Calculations on CrMgB4 (Immm) with DFT-r2SCAN yield a magnetic moment of 0.0 μB per atom.
Calculations on GeSiO4 (P3121) with G0W0 with spin-orbit coupling yield a computed Eg of 8.2 eV.